Simulation summary

When YSi₂(11-20) (P6/mmm) on a TiS₂(0001) (P-3m1) substrate is calculated with r²SCAN+rVV10, the shortest distance across the interface is 2.78 Å and the interface dipole (ID) is -2.15 eV.